Simulation summary

thorium titanium silicide (ThTiSi3) (P63/mmc)
functional: r2SCAN
density: 6.51 g/cm³
energy above competing phases: -12 meV/atom
cohesive energy: 5.63 eV/atom
states at Fermi level: 0.53 per eV per atom

ordered Ga0.875Al0.125N (P3m1)
functional: r²SCAN+rVV10
density: 5.82 g/cm³
energy above competing phases: 2 meV/atom
cohesive energy: 4.79 eV/atom

LaIr3Ge2 (P6/mmm)
functional: r2SCAN
density: 13.45 g/cm³
energy above competing phases: 8 meV/atom
cohesive energy: 6.22 eV/atom
states at Fermi level: 0.22 per eV per atom

ordered AgIn0.5Ga0.5O2 (P-3m1)
functional: r2SCAN
density: 7.22 g/cm³
energy above competing phases: 47 meV/atom
cohesive energy: 4.06 eV/atom